According to HSE06, oxygen vacancy near the a-Al2O3/a-In3GaZn2O8 interface (0.1 Å into the amorphous In3GaZn2O8 from interface 1, at a site bonded to 1 Al + 1 Ga + 1 In) (remark: one site in one model; one charge is only metastable; a lower structure may be missing; this method missed its lab check) has a thermodynamic charge-state transition energy (+2/+1) measured from the valence band top of amorphous In3GaZn2O8 of 3.64 eV, an energy from the +2/+1 transition level up to the amorphous In3GaZn2O8 CBM of -1.38 eV, a thermodynamic charge-state transition energy (+2/+1) measured from the valence band top of amorphous Al2O3 of 3.47 eV and an energy from the +2/+1 transition level up to the amorphous Al2O3 CBM of 1.97 eV.